amorphous oxide with a metal composition of In:Ga:Zn = 1:1:2, O atom (neighbours Zn at 2.00 Å (which has 4 O), In at 2.17 Å (5 O), In at 2.27 Å (5 O), In at 2.28 Å (5 O); 2.82 Å from the defect) at an O vacancy (charge +2; the missing O was bonded to 1 In, 1 Ga and 2 Zn; nearest metals Zn at 1.8 Å, In at 2.3 Å, Zn at 2.5 Å, Zn at 3.0 Å and Ga at 3.1 Å), smeared by 1 eV, energy axis anchored to the peak position measured for ZnO by r2SCAN with half a core hole (remark: not checked against measurements; a learned potential made the glass; includes a lasting rearrangement of the glass) => peak absorption cross section at the oxygen K edge (1st peak out of 4) 0.92 Mb, O K-edge XAS peak cross-section (peak 2 of 4) 0.95 Mb, photoabsorption cross-section σ at the 3rd of 4 O K-edge peaks 0.92 Mb, oxygen K-edge X-ray absorption cross section at peak 4 of 4 0.62 Mb
amorphous oxide with a metal composition of In:Ga:Zn = 5:1:3, O atom (neighbours Ga at 1.87 Å (which has 4 O), Zn at 1.88 Å (3 O), Zn at 1.91 Å (4 O); 2.86 Å from the defect) at an O vacancy (charge +2; the missing O was bonded to 2 In and 2 Zn; nearest metals In at 2.4 Å, Zn at 2.5 Å, Zn at 2.5 Å, In at 2.7 Å and Zn at 3.0 Å), smeared by 1 eV, energy axis anchored to the peak position measured for ZnO by r2SCAN with half a core hole (remark: not checked against measurements; a learned potential made the glass) => peak absorption cross section at the oxygen K edge (1st peak out of 4) 0.94 Mb, O K-edge XAS peak cross-section (peak 2 of 4) 1.08 Mb, photoabsorption cross-section σ at the 3rd of 4 O K-edge peaks 0.78 Mb, oxygen K-edge X-ray absorption cross section at peak 4 of 4 0.56 Mb
amorphous oxide with a metal composition of In:Ga:Zn = 3:1:1, O atom (neighbours Ga at 1.87 Å (which has 4 O), Zn at 1.92 Å (4 O), In at 2.10 Å (5 O), Zn at 2.31 Å (4 O)), sample 3, generated by quenching, no defect introduced, smeared by 1 eV, energy axis anchored to the peak position measured for ZnO by r2SCAN with half a core hole (remark: not checked against measurements; a learned potential made the glass) => peak absorption cross section at the oxygen K edge (1st peak out of 3) 1.27 Mb, O K-edge XAS peak cross-section (peak 2 of 3) 1.06 Mb, photoabsorption cross-section σ at the 3rd of 3 O K-edge peaks 0.51 Mb
low-density amorphous structure of InGaZnO4 at 4.75 grams per cubic centimetre, O atom (neighbours Ga at 1.80 Å (which has 4 O), In at 2.11 Å (5 O), In at 2.13 Å (5 O)), sample 1, generated by quenching, no defect introduced, smeared by 1 eV, energy axis anchored to the peak position measured for ZnO by LAK with a full core hole on r2SCAN geometries (remark: not checked against measurements; a learned potential made the glass) => peak absorption cross section at the oxygen K edge (1st peak out of 2) 0.98 Mb, O K-edge XAS peak cross-section (peak 2 of 2) 0.82 Mb
amorphous In-Ga-Zn oxide (In:Ga:Zn = 1:1:4), O atom (neighbours Zn at 1.91 Å (which has 4 O), Zn at 1.93 Å (4 O), Zn at 2.02 Å (3 O), Zn at 2.14 Å (3 O); 2.83 Å from the defect) at an O vacancy (charge 0; the missing O was bonded to 4 Zn; nearest metals Zn at 1.7 Å, Zn at 1.9 Å, Zn at 1.9 Å, Zn at 3.0 Å and In at 3.4 Å), 1 eV broadening, energy scale calibrated to ZnO's measured peak by LAK with a full core hole on r2SCAN geometries (remark: not checked against measurements; a learned potential made the glass) => peak absorption cross section at the oxygen K edge (1st peak out of 2) 1.09 Mb, O K-edge XAS peak cross-section (peak 2 of 2) 0.47 Mb
amorphous ternary oxide containing indium and zinc in a mole ratio of 1 to 1, O atom (neighbours Zn at 2.00 Å (which has 4 O), Zn at 2.06 Å (5 O), In at 2.12 Å (6 O), In at 2.36 Å (6 O)), sample 1, generated by quenching, no defect introduced, smeared by 1 eV, energy axis anchored to the peak position measured for ZnO by r2SCAN with a full core hole (remark: not checked against measurements; a learned potential made the glass) => peak absorption cross section at the oxygen K edge (1st peak out of 2) 1.20 Mb, O K-edge XAS peak cross-section (peak 2 of 2) 0.85 Mb
amorphous oxide with a metal composition of In:Ga:Zn = 10:1:1, O atom (neighbours In at 2.01 Å (which has 6 O), In at 2.05 Å (6 O), In at 2.22 Å (5 O)), sample 4, generated by quenching, no defect introduced, smeared by 1 eV, energy axis anchored to the peak position measured for ZnO by r2SCAN with half a core hole (remark: not checked against measurements; a learned potential made the glass) => peak absorption cross section at the oxygen K edge (1st peak out of 3) 1.05 Mb, O K-edge XAS peak cross-section (peak 2 of 3) 0.81 Mb, photoabsorption cross-section σ at the 3rd of 3 O K-edge peaks 0.62 Mb
amorphous-phase In2O3, O atom (neighbours In at 2.05 Å (which has 6 O), In at 2.07 Å (5 O), In at 2.11 Å (6 O)), sample 1, generated by quenching, no defect introduced, smeared by 1 eV, energy axis anchored to the peak position measured for ZnO by r2SCAN with a full core hole (remark: not checked against measurements; a learned potential made the glass) => peak absorption cross section at the oxygen K edge (1st peak out of 2) 1.05 Mb, O K-edge XAS peak cross-section (peak 2 of 2) 0.89 Mb
amorphous oxide with a metal composition of In:Ga:Zn = 2:1:2, O atom (neighbours Zn at 1.91 Å (which has 4 O), In at 2.14 Å (5 O), In at 2.21 Å (6 O), Zn at 2.24 Å (5 O)), sample 2, generated by quenching, no defect introduced, smeared by 1 eV, energy axis anchored to the peak position measured for ZnO by LAK with a full core hole on r2SCAN geometries (remark: not checked against measurements; a learned potential made the glass) => peak absorption cross section at the oxygen K edge (1st peak out of 3) 1.01 Mb, O K-edge XAS peak cross-section (peak 2 of 3) 0.70 Mb, photoabsorption cross-section σ at the 3rd of 3 O K-edge peaks 0.63 Mb
amorphous oxide with a metal composition of In:Ga:Zn = 4:2:3, O atom (neighbours Zn at 2.02 Å (which has 5 O), In at 2.09 Å (4 O), In at 2.32 Å (5 O), In at 2.33 Å (5 O); 2.53 Å from the defect) at an O vacancy (charge +2; the missing O was bonded to 1 In, 1 Ga and 1 Zn; nearest metals Zn at 2.1 Å, Ga at 2.4 Å, In at 2.5 Å, In at 3.0 Å and Zn at 3.0 Å), smeared by 1 eV, energy axis anchored to the peak position measured for ZnO by LAK with a full core hole on r2SCAN geometries (remark: not checked against measurements; a learned potential made the glass) => peak absorption cross section at the oxygen K edge (1st peak out of 4) 0.94 Mb, O K-edge XAS peak cross-section (peak 2 of 4) 0.62 Mb, photoabsorption cross-section σ at the 3rd of 4 O K-edge peaks 0.49 Mb, oxygen K-edge X-ray absorption cross section at peak 4 of 4 0.46 Mb
amorphous ternary oxide containing indium and gallium in a mole ratio of 1 to 1, O atom (neighbours Ga at 1.86 Å (which has 5 O), In at 2.10 Å (5 O), In at 2.17 Å (6 O), Ga at 2.31 Å (5 O)), sample 2, generated by quenching, no defect introduced, smeared by 1 eV, energy axis anchored to the peak position measured for ZnO by LAK with a full core hole on r2SCAN geometries (remark: not checked against measurements; a learned potential made the glass) => peak absorption cross section at the oxygen K edge (1st peak out of 3) 0.79 Mb, O K-edge XAS peak cross-section (peak 2 of 3) 0.79 Mb, photoabsorption cross-section σ at the 3rd of 3 O K-edge peaks 1.01 Mb
amorphous ternary oxide containing indium and gallium in a mole ratio of 3 to 1, O atom (neighbours Ga at 1.84 Å (which has 4 O), In at 2.11 Å (5 O), In at 2.21 Å (6 O); 2.57 Å from the defect) at an O vacancy (charge 0; the missing O was bonded to 2 In and 2 Ga; nearest metals Ga at 1.8 Å, In at 1.9 Å, Ga at 2.2 Å, In at 2.7 Å and Ga at 3.3 Å), smeared by 1 eV, energy axis anchored to the peak position measured for ZnO by r2SCAN with half a core hole (remark: not checked against measurements; a learned potential made the glass; it may ionize in a larger cell) => peak absorption cross section at the oxygen K edge (1st peak out of 3) 1.25 Mb, O K-edge XAS peak cross-section (peak 2 of 3) 0.85 Mb, photoabsorption cross-section σ at the 3rd of 3 O K-edge peaks 0.59 Mb